- O vacancy in the vicinity of the a-InGa3Zn2O8/a-Al2O3 interface, site with 2 Al and 1 Ga neighbors in amorphous Al2O3, 1.9 Å away from interface 1: TASK (remark: one site in one model; a metastable level in HSE06; the same calculation in HSE06 missed its lab check) transition level above valence band of amorphous InGa3Zn2O8 (+1/0) 2.34 eV
- substitutional N on an O site with added H near the amorphous HfO2/amorphous InGa3Zn2O8 interface, in the amorphous InGa3Zn2O8, 6.4 Å away from interface 1: HSE06 (remark: one site in one model; a metastable level; the passivant doesn't stay bonded at the defect; its depth differs with its charge; this method missed its lab check) transition level above valence band of amorphous InGa3Zn2O8 (+1/0) 0.93 eV